PBEsol gives a (110)-oriented surface of MgIr<sub>4</sub> (I4/m) (17.2 Å thick film) a WF of 5.22 eV.

r2SCAN predicts that a (010)-oriented surface of Al<sub>2</sub>B<sub>3</sub>As<sub>3</sub>Sb<sub>2</sub> (Imm2) (3.7 Å thick film) (remark: doubtful: the cells may differ in a second way, such as a distortion that only some of them made, so their differences needn't come from the stated change) has a WF of 4.88 eV.

HSE06 gives the (11-20) surface of MgB (R-3m) (6.2 Å film) a WF of 4.12 eV.

LDA gives a (110)-oriented surface of In<sub>3</sub>Ga<sub>2</sub>Te<sub>5</sub> (I4/mmm) (9.1 Å thick film) a WF of 4.98 eV.

PBEsol predicts that a (110)-oriented surface of ZrV<sub>2</sub>Ru<sub>3</sub> (P4/mmm) (6.3 Å thick film) has a WF of 4.52 eV.

HSE06 gives a (10-10) film of Ca<sub>3</sub>Mg<sub>3</sub>In<sub>2</sub>Ga (thickness ≈ 14 Å, indices referred to the ordered cell, Li substituted for the outermost Ca) a WF of 3.48 eV.

HSE06 gives a (0001) film of TaRu<sub>3</sub> (roughly 9 angstroms thick) a WF of 4.52 eV.

PBEsol+D3(BJ) gives a (010)-oriented surface of Ba<sub>2</sub>SnGe (Amm2) (10.3 Å thick film) a WF of 2.71 eV.

HSE06 gives a (100)-oriented surface of FeCoHfSi<sub>2</sub> (I-4m2) (7.5 Å thick film) a WF of 4.62 eV.

MS0 predicts that a (110)-oriented surface of Ti<sub>2</sub>CrAg (P4/mmm) (6.4 Å thick film) has a WF of 4.20 eV.

r2SCAN gives a (110) film of MgSc3Pd2 (about 12 Å thick, with Li for the outermost Mg) a WF of 3.49 eV.

r2SCAN gives a (10-10)-oriented surface of FeCo<sub>3</sub>Ni<sub>3</sub> (P6<sub>3</sub>/m) (11.3 Å thick film) a WF of 4.51 eV.